First-principles data

gaseous BiS⁺, singlet, cation of: bismuth monosulfide by ωB97X-D3(BJ) → zero-point energy 0.035 eV, harmonic wavenumber 562 cm-1